Within r²SCAN, a free-standing 1.19 nm thick (111) film of Au (space group Fm-3m) (5 atomic layers, with 6.8 F atoms/nm² adsorbed in an ordered layer on the top face) is found to have an adsorption height of F relative to the highest film atom of 1.56 Å and a closest contact distance from adsorbed fluorine to any gold atom of 2.21 Å.